First-principles data

According to r2SCAN meta-GGA, Co12Cu3Pd in P-6m2 has a total magnetic moment per atom of 1.36 μ_B/atom. According to GLLB-SC, Sn2Zn2SeTe3 in P3m1 has a hole conductivity effective mass (directional harmonic mean) of 0.474 m₀. According to GFN1-xTB (tight binding), GeSi13 in Cm (remark: doubtful) has an electron effective mass of 0.40 m₀. According to GFN1-xTB (tight binding), NbSi5CGe5 in P3m1 (remark: doubtful: it relaxed to a cell whose proportions differ from the given one's by over 8%) has an atomic volume of 20.4 Å³ per atom. According to TASK, Zr3MoC4 in I4/mmm (using the Ti3MoC4 cell parameters) has a DOS near EF (about ±0.2 eV) of 0.275 states/eV per atom. At the CAM-B3LYP level, iodine pentafluoride (IF5) in Cmc21 (under 4 GPa) shows a computed electronic band gap of 9.17 eV. According to r2SCAN meta-GGA, Sn2Si3 in Imma has a density of 4.188 g/cm3, an average nearest-neighbor distance of 2.487 Å, an a-axis length of 4.128 Å, a lattice parameter b of 4.160 Å, a unit-cell edge length c of 29.71 Å and a mean bond length between the Sn site and its 4 nearest neighbours of 2.626 Å. According to LAK, LuScTa2O8 in P2 (+1.5% (100) biaxial strain, out-of-plane dimension fixed) has a hole conductivity effective mass (directional harmonic mean) of 2.302 m₀. At the DFT (PBEsol) level, KTmO2 in R-3m shows a computed electronic band gap of 0.00 eV. At the DFT (PBEsol) level, RuNi3Ge2Si2 in Amm2 (-1% uniaxial strain along [010]) shows an atomic volume of 12.5 Å³ per atom. At the mBEEF level, CsMg4SbP2 in P4/mmm shows an atomic volume of 27.9 Å³ per atom. At the PET-OMat-S (machine-learned potential) level, a two-dimensional structure of ScTeCl shows an average two-dimensional elastic modulus E2D of 37.80 N/m. At the DFT (PBEsol) level, Co9AuSn2 in P-3m1 shows an atomic volume of 12.5 Å³ per atom. At the HSE06 hybrid DFT level, CaAgAs in P63mc shows a computed electronic band gap of 0.51 eV. According to DFT (PBEsol), PbNb6Se16 in Amm2 has a DOS near EF (about ±0.4 eV) of 0.477 states/eV per atom. At the MACE-MPA-0 (machine-learned potential) level, W5Ge3 in I4/mcm shows an atomic volume of 14.9 Å³ per atom. According to HISS, potassium hexafluoroantimonate (KSbF6) in R-3 (using the KUF6 cell parameters) has a computed electronic band gap of 9.01 eV. At the HSE06+D3 level, C2H6Zn in P21/c (at 4 GPa) shows a computed lowest direct band-gap energy E_dir of 5.648 eV. According to rev-vdW-DF2, HfPtSe4 in P1 (ordered Cm structure with 67% unlike-atom pairs) has a density of 8.171 g/cm3 and an average nearest-neighbor distance of 2.561 Å. According to MACE-MPA-0 (machine-learned potential), Mn3CoGa4 in P4/mmm has a compression modulus of 123 GPa. According to MACE-MPA-0 (machine-learned potential), Nb8AlCr3Mo4 in Pm-3m has an atomic volume of 16.1 Å³ per atom. According to HSE06 hybrid DFT, CsHgAlF6 in P312 has a computed electronic band gap of 5.27 eV. At the r2SCAN meta-GGA level, a two-dimensional structure of SnInSbTe4 (remark: doubtful) shows an electron affinity (EA) of 4.89 eV. At the PET-OMat-S (machine-learned potential) level, Y3Rh2PtIn3 in P-62m shows a formation energy of -0.82 eV atom⁻¹.